Within rev-vdW-DF2, an ordered monolayer of the alcohol C12H26O (R-OH → RO* + H*, R = dodecyl, H* on a surface anion) on bare tetragonal SrTiO3(001), SrO-ended (4.95 molecules per nm², 3 per cell) is found to have a number of gauche dihedrals in the tail chains of 0 per cell, a ⟨N_bonds⟩ (molecule–surface) of 2 per molecule and a mean bonding distance between oxygen in the molecule and strontium in the surface of 2.54 angstrom.
Within HISS, the Cl_C–V_Si pair in 4H-silicon carbide (on the hexagonal site of C and the quasi-cubic site of Si, net spin 2 μB at charge +1 and 1 μB at charge 0) (remark: the spin is unsure) is found to have a configuration coordinate displacement ΔQ for the +1/0 transition of 0.85 amu^½ Å and a largest shift in atomic position between the relaxed +1 and 0 charge states of 0.08 angstrom.
Within r2SCAN+rVV10, a 5-atom Fe cluster on Pt(111) (lowest heaped or upright form) (remark: includes a change of the slab's own moment) is found to have a minimum intra-cluster Fe-Fe bond length of 2.41 angstrom, a nearest-neighbour distance to surface Pt of 2.44 angstrom, a cluster net charge from Bader analysis of 2.30 e, a sum of the Hirshfeld spin moments of the cluster atoms of 17.2 μB and a cluster–substrate binding energy excluding the relaxation of the detached cluster (positive = bound) of 13.12 eV.
Ba on Hf's site next to N on O's site in monoclinic HfO2 (P21/c) (in its lowest form at each charge) was studied in DD-r2SCAN (remark: the supercell may bias an open shell's anisotropy; not checked against measurements), where its sensitivity of the defect formation energy to biaxial tensile strain in the (001) plane, charge state +2, electron chemical potential at the VBM equals -319 meV/% and its ∂E_form/∂ε for [100] uniaxial loading with free lateral relaxation, tensile strain positive, charge +2, Fermi energy at the VBM equals -63 meV/%.
CH3CH2CH2CH* → CH3CH2CH2C* + H* on the Si/Ti-terminated C54-TiSi2(131) surface (lattice parameters a < b < c) was studied in optB88-vdW//rev-vdW-DF2 (remark: not checked against measurements), where its energy of reaction with all species adsorbed separately equals 0.15 eV.
Within r2SCAN-D4//rev-vdW-DF2, solid Pb(C13H22NS2)2 (C13H22NS2 has SMILES S=C([S-])N(C1CCCCC1)C1CCCCC1) (molecular crystal, space group P21/c, 4 formula units per primitive cell) (remark: the same calculation in rev-vdW-DF2 missed its lab check on differences between like compounds) is found to have an E_sub (no ZPE or thermal corrections) of 193.0 kJ mol⁻¹, a molar enthalpy of sublimation at T = 298 K, taken as the electronic sublimation energy minus 2RT of 188.0 kJ mol⁻¹ and a change in D4 dispersion energy on sublimation (static, gas minus crystal) of 125.7 kJ mol⁻¹.
The Gd_Ga defect in gallium antimonide (with the pure elements as reservoirs) was studied in HSE06 (remark: an unsure finite-size correction; the guest's 4f shell is frozen; not checked against measurements), where its formation energy for EF in the middle of the band gap equals 0.15 eV, its favored charge state for the Fermi level at the gap center equals 0.00 e and its defect formation energy at the valence band maximum (q = 0) equals 0.15 eV.
Within r2SCAN molecular dynamics, one impact of a neutral 50 eV Ar atom on half-monolayer O on Mo(110), (2×1) structure with O in threefold-coordinated hollow sites (incident along the normal, aimed at a point 0.1 Å from the highest atom, which is O, on a line that passes 0.10 Å from O 1.1 Å above the top and 1.65 Å from Mo at the top, slab at 0 K, depths below the host's highest atom, negative above it) (remark: one trajectory, not a mean) is found to have a projectile nearest-neighbour distance after 36.9 fs of 2.11 angstrom, a projectile nearest-neighbour distance after 70.3 fs of 2.70 angstrom, a projectile nearest-neighbour distance after 93.5 fs of 2.93 angstrom, a projectile nearest-neighbour distance after 115.3 fs of 3.24 angstrom and a projectile nearest-neighbour distance after 138.9 fs of 3.62 angstrom.
H loss from adsorbed SiHCl3 to give SiCl3* and H* on the Co/Si termination of CoSi(100) after preadsorption of 4.3 PF3/nm² (1.17 nm² cell) was studied in RPBE//rev-vdW-DF2 (remark: it binds differently on the clean surface; the clean surface's value is doubtful), where its change in transition-state energy from the clean surface, with both energies relative to the gas equals 1.48 eV.
Within r2SCAN ΔSCF on r2SCAN+rVV10 geometries, a surface Ta atom (bonded to H and 10 Ta, and to Br of the adsorbate; 0.1 Å above the adsorbate-free surface's top heavy atom) beside reacted HBr (split into Br (on Ta) and H (on Ta)) on pristine Ta(110) (coverage 0.81 per nm²) (remark: other products may be lower) is found to have a binding energy of the Ta 4f7/2 photoemission line (zero at the Fermi level, calibrated using one measured line) of 22.19 eV, a Ta 4f7/2 BE shift from the substrate signal of 0.63 eV, an initial-state term of ΔEB(Ta 4f7/2) relative to the substrate line of 0.74 eV and a final-state term of ΔEB(Ta 4f7/2) relative to the substrate peak of -0.11 eV.
Within r²SCAN, an O atom (bonded to 2 Ga and 1 Zn; 3.14 Å from the defect) at interstitial H (charge +1; as a hydroxyl; nearest metals Zn at 2.5 Å, Ga at 2.5 Å, Ga at 2.5 Å, Ga at 2.6 Å and Zn at 2.8 Å) in amorphous gallium zinc oxide with an atomic Ga:Zn ratio of 1:1 (remark: not checked against measurements; a learned potential made the glass; includes a lasting rearrangement of the glass; without the cell's charged background, about 0.2 eV higher per unit of positive charge; with the core hole its sign may differ) is found to have an O 1s binding energy shift in the initial-state approximation, relative to the O mean in the pristine film of 0.18 eV and an O 1s binding energy shift in the initial-state approximation, relative to the same atom without the defect of -0.20 eV.
A gain peak (mostly the umbrella of CH3 bonded to N) in the infrared difference spectrum (after less before, reacting groups only, field normal to the surface, 20 cm-1 line width) of the step SiMe3(NMe2) → SiMe3* + NMe2* on bare Rh(111) surface (1.0 nm² cell) was studied in r2SCAN+rVV10 (remark: not checked against measurements; the product may have lower forms), where its IR intensity gain per cell, expressed as a single line of equal peak height equals 3.3 km/mol.
pristine rutile GeO2(110) after adsorption of 1.9 HBr/nm² (1.07 nm² cell) was studied in r2SCAN+rVV10 (remark: sensitive to the slab's thickness), where its mean QTAIM (Bader) atomic charge of added H bonded to 1 O equals 0.63 e and its mean bonded H-O interatomic distance, added H attached to 1 O equals 0.982 angstrom.
Within r2SCAN+rVV10, Hf0.5Zr0.5O2 (Pca2₁) doped with Ti at 12.5% of the cation sublattice ((111) film at -2% biaxial strain, one quasi-random Hf14Zr14Ti4O64 cell, lowest unconstrained path found for polarization reversal in 32 formula units) is found to have a volume per cation at the transition state of 32.18 Å^3 and a theoretical energy gap (at the transition state) of 3.44 eV.
Within rev-vdW-DF2, the elementary step *Al(Me-amd)I2 → *Al(Me-amd)I + *I on IrAl(110) (Al/Ir-terminated) (Me-amd: N,N'-dimethylacetamidinate) (remark: this method puts whole depositions too far uphill; an adsorbate has partly split) is found to have an energy of reaction with all species adsorbed separately of -0.63 eV.
Within binary-encounter-Bethe (BEB) theory on Hartree-Fock orbitals with an ωB97M-V threshold, gaseous TiCl4(thf) (name: tetrachloro(tetrahydrofuran)titanium) (remark: not checked against measurements) is found to have a rate coefficient for ionization by electron impact (Maxwell–Boltzmann distribution, k_BT_e = 2 eV) of 3.6e-16 m³/s, a rate coefficient for ionization by electron impact (Maxwell–Boltzmann distribution, k_BT_e = 3 eV) of 3.7e-15 m³/s, a rate coefficient for ionization by electron impact (Maxwell–Boltzmann distribution, k_BT_e = 5 eV) of 2.8e-14 m³/s and a rate coefficient for ionization by electron impact (Maxwell–Boltzmann distribution, k_BT_e = 10 eV) of 1.6e-13 m³/s.
Within r²SCAN, Mo substituting for Cu at the coincidence interface of Al-terminated θ-CuAl2(001) with O-terminated α-quartz SiO2(0001) (one solute atom per 1.08 nm², matched at 3:5 surface cells, rotated by 15°, SiO2 strained by 3.5% and -0.4%) (remark: this method missed its lab check; an idealized interface, with no sites tried inside the SiO2; the partner has distorted; the conductor would break within itself first; the fracture surfaces are metastable; the bare oxygen-rich face may have a lower form) is found to have an effect of solute on work of separation, per solute atom, Rice-Wang (positive = cohesion-enhancing, negative = embrittling), CuAl2-side fracture surface carrying the solute of 0.71 eV and a solute effect on work of separation, ΔW_sep per unit area, solute on the CuAl2 cleavage surface of 0.11 J m⁻².
Within r²SCAN, an O atom (bonded to 2 In and 3 Zn; 2.84 Å from the defect) at an O vacancy (charge +2; the missing O was bonded to 2 In and 2 Zn; nearest metals In at 2.4 Å, Zn at 2.5 Å, Zn at 2.7 Å, In at 2.8 Å and Zn at 2.9 Å) in amorphous indium zinc oxide with an atomic In:Zn ratio of 1:2 (remark: not checked against measurements; a learned potential made the glass; includes a lasting rearrangement of the glass; without the cell's charged background, about 0.2 eV higher per unit of positive charge; with the core hole its sign may differ) is found to have an O 1s binding energy shift in the initial-state approximation, relative to the O mean in the pristine film of 0.31 eV and an O 1s binding energy shift in the initial-state approximation, relative to the same atom without the defect of -0.05 eV.
The band of the skeletal bend at CH bonded to two C and Ru (mixed with the antisymmetric Ru-C stretch of CH bonded to two C and Ru; 2 modes per cell) at the reacting site after the step RuCp2 → Ru(C5H5)* + C5H5* on bare Cu(111) surface (0.9 nm² cell) was studied in rev-vdW-DF2 (remark: not checked against measurements; the product may have lower forms), where its out-of-plane IR intensity per cell equals 0.1 km/mol.
Within harmonic transition-state theory on RPBE//rev-vdW-DF2, the reaction SiCl2F2* → SiClF2* + Cl* on Si/Ti-terminated Ti5Si3(0001) (remark: the program warned about an electronic state; the barrier may be too low, as DFT didn't follow the whole path; it probably has a faster way to split) is found to have a log10 of the forward rate coefficient in s⁻¹ at 200 °C of 11.4, a log10 of the forward rate coefficient in s⁻¹ at 300 °C of 11.7, a log10 of the forward rate coefficient in s⁻¹ at 400 °C of 11.9, a log10 of the reverse rate constant in s⁻¹ at 300 °C, per site at unit coverages of -3.3 and a log10 γ at 300 °C, γ = reaction probability per gas-surface collision of 0.0.
F on Se's site in Ge4SeS3 (P-1) (an ordered alloy) was studied in r2SCAN+rVV10, where its shortest F–Ge bond length, q = +1 equals 2.05 angstrom, its off-center distance of the F dopant, charge state +1 equals 0.71 angstrom, its shortest F–Ge bond length, q = -1 equals 1.86 angstrom and its off-center distance of the F dopant, charge state -1 equals 0.98 angstrom.
Within r²SCAN, a Zn atom (bonded to 5 O; 3.59 Å from the defect) at interstitial H (charge -1; as H on metal; nearest metals In at 1.9 Å, In at 2.0 Å, In at 2.9 Å, Zn at 3.1 Å and Zn at 3.4 Å) in amorphous indium zinc oxide with an atomic In:Zn ratio of 5:1 (remark: such values missed their lab check; a learned potential made the glass; usually not the lowest form at this charge) is found to have a ⁶⁷Zn quadrupolar coupling constant C_Q of 11.7 MHz and an asymmetry parameter η of the electric field gradient tensor of 0.63.
The Fe_Zn defect in cubic zinc sulfide was studied in r2SCAN with HSE06 band edges (remark: this method missed its lab check on levels), where its zero-phonon line energy E_ZPL for capture of an electron by the defect with charge +1 equals 2.30 eV, its dFC (electron capture, initial charge state +1) equals 0.27 eV, its ⟨ħω⟩ (e⁻ capture, initial q = +1) equals 31 meV, its lower bound on the Huang–Rhys factor S for electron capture in charge state +1 equals 8.9, its classical CC-diagram barrier to nonradiative electron trapping by a defect of charge +1 equals 3.76 eV and its spectral width of the emission at room temperature (e⁻ capture, initial q = +1) equals 0.30 eV.
interstitial O near the interface of amorphous HfO2 on monolayer WS2 (0.1 Å into the monolayer WS2 from interface 1, bonded to 1 S at charge 0, bonded to 1 H + 1 Hf at charge -2) was studied in HSE06+D3(BJ) (remark: one site in one model; this method missed its lab check), where its Fermi contact coupling of 183W at the atom carrying the most spin, charge state -1 equals 39.7 MHz.
The Ga_Si–H_i pair in zincblende Si0.5Ge0.5 (F-43m) (an ordered alloy, net spin 1 μB at charge -1 and 0 μB at charge -2, in a metastable form at charge -1) was studied in HSE06 (remark: one charge is never the lowest (negative U); the pair isn't bound at some charges; depends on the cell's size), where its charge-state transition level (1-/2-) referenced to the VBM equals 0.46 eV and its charge-state transition level (1-/2-) under the CBM equals 0.63 eV.
Within PBEsol ΔSCF on r2SCAN+rVV10 geometries, a Ti atom (in Cl3Ti; bonded to 3 Cl, and to 3 Pd of the surface) of the adsorbed product of the step TiCl4 → TiCl3* + Cl* on pristine Pd(111) (coverage 0.95 per nm²) (remark: not checked against measurements; the product may have lower forms; less sure for a transition metal in a compound) is found to have a Ti 2p3/2 BE shift from Ti with 4 bonded Cl neighbors in TiCl4 vapor (WF of the adsorbate-free surface added) of -4.02 eV.
An O atom (bonded to 2 In and 2 Zn; 3.17 Å from the defect) at interstitial H (charge -1; as H on metal; nearest metals Zn at 1.6 Å, In at 2.0 Å, In at 2.7 Å, Zn at 2.7 Å and Zn at 2.8 Å) in amorphous indium zinc oxide with an atomic In:Zn ratio of 1:1 was studied in r²SCAN (remark: not checked against measurements; a learned potential made the glass; usually not the lowest form at this charge; includes a lasting rearrangement of the glass; without the cell's charged background, about 0.2 eV higher per unit of positive charge; with the core hole its sign may differ), where its O 1s binding energy shift in the initial-state approximation, relative to the O mean in the pristine film equals 0.27 eV and its O 1s binding energy shift in the initial-state approximation, relative to the same atom without the defect equals 0.14 eV.
Within ωB97M-V/C-PCM//B3LYP-D4, the aqueous cleavage of the Si-N bond of Si(NH2)3-NHSi(CH3)3 (a cluster model of SiCN) by water (helped by H3PO4) (3 further explicit waters, etchant at 1 mol/L, associative path) (remark: this method missed its lab check) is found to have a ΔG of the reactant complex vs. separated reactants (25 °C) of -3.2 kJ mol⁻¹, a Gibbs free energy of TS2 (2 H transfers) relative to the separated reactants at 25 °C of 15.6 kJ mol⁻¹ and a free energy of intermediate 2 (an adduct) with respect to the isolated reactants at 25 °C of -36.3 kJ mol⁻¹.
Within r²SCAN, tetragonal titanium trialuminide (I4/mmm) (D022 structure, in shear on (010) along [100], other stresses relaxed) is found to have a d(Al–Al) (most elongated Al–Al bond, shear strain γ = 0%) of 2.702 angstrom, a d(Al–Al) (most elongated Al–Al bond, shear strain γ = 1.4%) of 2.721 angstrom, a d(Al–Al) (most elongated Al–Al bond, shear strain γ = 3.5%) of 2.752 angstrom, a d(Al–Al) (most elongated Al–Al bond, shear strain γ = 7%) of 2.809 angstrom, a d(Al–Al) (most elongated Al–Al bond, shear strain γ = 10.5%) of 2.871 angstrom and a d(Al–Al) (most elongated Al–Al bond, shear strain γ = 14%) of 2.937 angstrom.
Within GGA-PBEsol, Al-for-Si substitution at the (111) twin interface in MnP-type NiSi (one solute atom per 1.14 nm²) (remark: not checked against measurements; the cut leaves faces that lie above the crystal's plain ones) is found to have a change in ideal work of separation per segregant atom, Rice-Wang thermodynamic model, segregant at its most favourable site on either fracture surface (negative if embrittling) of -0.28 eV.
Within r2SCAN+rVV10, the ligand transfer F* + SiHCl(CH3)2 → H* + SiFCl(CH3)2, which hands H to a top La atom (originally bonded to 9 F) on LaF3(0001) (1.33 nm² cell) (remark: the saddle covers only a later part of the step) is found to have an atomic charge of the reacting F atom at the transition state from Bader analysis of -0.89 e, an atomic charge of the reacting Si atom at the transition state from Bader analysis of 3.04 e and an atomic charge of the reacting H atom at the transition state from Bader analysis of -0.61 e.
One impact of a neutral 25 eV Kr atom on amorphous SiO2 with 4.1 Si-CH3 per nm² (incident along the normal, on a line that passes 0.98 Å from H 1.2 Å above the top and 1.54 Å from H 1.4 Å above the top, slab at 0 K, depths below the host's highest atom, negative above it) was studied in r2SCAN molecular dynamics (remark: the total energy wasn't well conserved; one trajectory, not a mean; a learned potential made the glass), where its substrate kinetic energy Ek at 1.3 fs equals 0.00 eV, its substrate kinetic energy Ek at 10.3 fs equals 0.01 eV, its substrate kinetic energy Ek at 19.3 fs equals 0.21 eV, its substrate kinetic energy Ek at 28.3 fs equals 1.17 eV, its substrate kinetic energy Ek at 35.8 fs equals 2.61 eV and its substrate kinetic energy Ek at 38.8 fs equals 3.47 eV.